First-principles data

At the LC-ωPBE level, Si₂Ge₃C₃ (No. 8) shows a calculated bandgap of 5.7 eV.
At the DFT-PBEsol level, neutral Al on the Si site (Al_Si) in La₃AuAl₃Si₂ (lanthanum gold aluminum silicide) (No. 157) (relative to the pure elements, supercell of 27 atoms) shows a defect formation energy of 0.7 eV.
At the DFT-PBEsol level, a neutral Co vacancy in CoAl3 (P63/mmc) (32-atom cell) shows a D(E) averaged from about 0.4 eV below to about 0.4 eV above E_F of 0.280 states/eV per atom.
According to PBEsol+U, SrAgCrTe₃ (strontium silver chromium telluride) (No. 11) has a largest local magnetic moment (spin contribution) of 3.724 μB.
At the optB88-vdW level, In substituting for Mo (site 1 of 2) in gamma'-MoC (P63/mmc) (1 in 16) (remark: doubtful: it includes the strain energy of another functional's geometry) shows a substitution energy E_sub of 5.5 eV.
According to vdW-DF3-opt2, a neutral Bi vacancy (V_Bi) (site 1 of 2) in InBi₄Se₇ (indium bismuth selenide) (No. 164) (36-site supercell) (remark: doubtful: the average over energy may be far from the value at the Fermi level itself, and can even change the other way) has a D(E) averaged from about 0.4 eV below to about 0.4 eV above E_F of 0.142 states/eV per atom.
According to DFT-HSE06, Be substituting for Mg (next to 1 S and 3 Se) in Mg2Cd3S2Se3 (Cm) (1 in 6) has a calculated widest band gap in the vicinity of the Fermi level of 2.136 eV and a calculated E_LUMO − E_HOMO of 2.136 eV.
According to rev-vdW-DF2, the intermetallic Sc₂Zn₃Al (10-10) surface (No. 194) (13.6 Å thick film) has a D(E) averaged from about 0.2 eV below to about 0.2 eV above E_F of 0.955 states/eV per atom.
According to HISS, a freestanding sheet of Ta₂Mo₃S₅Se₅ (No. 8) (1-layer-thick film) has a D(E) averaged from about 0.2 eV below to about 0.2 eV above E_F of 0.265 states/eV per atom.
According to DFT-HSE06, Pb substituting for Si (Pb_Si) in Pt₃Si (platinum silicide) (No. 12) (on 1 of 8 sublattice sites) has a D(E) averaged from about 0.4 eV below to about 0.4 eV above E_F of 0.215 states/eV per atom.
At the DFT (LDA) level, the (0001) surface of Cu3In2 (P-3m1) (16.1 Å film) (remark: doubtful: it includes the strain energy of another functional's geometry) shows a γ_surf of 1.2 J/m^2.
At the rVV10 level, Br substituting for Se in Y2TeSe (R3m) (1 in 7) (remark: doubtful) shows a D(E) averaged from about 0.4 eV below to about 0.4 eV above E_F of 0.491 states/eV per atom.
Measurements on undoped HgSe (F-43m) find a band gap of 0.0 eV (zero-gap material). At the rVV10 level, Mg substituting for Hg (Mg_Hg) in cinnabar-type HgSe (No. 154) (on 1 of 12 sublattice sites) shows a calculated widest band gap in the vicinity of the Fermi level of 0.577 eV and a calculated E_LUMO − E_HOMO of 0.577 eV.
According to DFT-r2SCAN, the intermetallic PtAg₂Cu₃ (110) surface (No. 47) (8.8 Å thick film) has a D(E) averaged from about 0.2 eV below to about 0.2 eV above E_F of 0.347 states/eV per atom.
At the DFT-HSE06 level, a freestanding sheet of ordered MoSe₀.₅Te₁.₅ (No. 8) (3-layer stack) (remark: doubtful) shows an ionisation energy of 5.5 eV.
At the DFT-r2SCAN level, In substituting for Hf (In_Hf) in BaHfN₂ (barium hafnium nitride) (No. 129) (on 1 of 8 sublattice sites) shows a substitution energy E_sub of 6.0 eV.